First-principles data

Eu1 Ge1 K1 S4 (P2_1, monoclinic) by r²SCAN0 → spin moment of Eu 6.11 μB
Eu3 S9 Sb4 (Pnma, orthorhombic) by r²SCAN+D3 → spin moment of Eu 6.78 μB
Eu2 Ge2 O1 S6 Zn1 (P-42_1m, tetragonal) by optB86b-vdW → spin moment of Eu 6.69 μB
Au1 Eu1 Sb1 (P6_3/mmc, hexagonal) by revPBE+D3 → spin moment of Eu 6.82 μB
europium hexaboride (EuB6) (Pm-3m, cubic) by r²SCAN0 → spin moment of Eu 6.90 μB
rocksalt europium selenide (Fm-3m, cubic) by rVV10 → spin moment of Eu 6.75 μB [experiment: ordered moment = 6.96 μB (NaCl type, for Eu, extrapolated to 0 K)]
Eu1 Li1 P1 Se4 (Ama2, orthorhombic) by vdW-DF2 → spin moment of Eu 6.78 μB
Eu1 Ir2 Si2 (I4/mmm, tetragonal) by r²SCAN+D3 → spin moment of Eu 6.66 μB
Eu1 Ge1 Li2 S4 (I-42m, tetragonal) by PBE → spin moment of Eu 6.82 μB
B20 Eu9 Mg1 O41 S2 (P6_3/m, hexagonal) by r2SCAN → spin moment of Eu 6.36 μB
rocksalt europium sulfide by r²SCAN0 → spin moment of Eu 6.91 μB
europium phosphate (EuPO4) (P2_1/c, monoclinic) by RPBE → spin moment of Eu 6.14 μB
fluorite europium(II) fluoride by HSEsol → spin moment of Eu 6.80 μB
Eu1 Ga2 Se4 (Fddd, orthorhombic) by PBE → spin moment of Eu 6.84 μB
EuIn2As2 (P63/mmc) by B3LYP → spin moment of Eu 6.93 μB
BaEu2ZnO5 (Pnma) by B3LYP → spin moment of Eu 5.91 μB
Cd1 Eu1 Ge1 Se4 (Ama2, orthorhombic) by vdW-DF-cx → spin moment of Eu 6.74 μB